Simulation summary

Task: estimate the DFT-r2SCAN result for Lu$_{2}$Mn$_{2}$O$_{3}$Se$_{2}$ (No. 139) (remark: not the ground state; doubtful).
Answer: average volume per atom 16.4 Å³/atom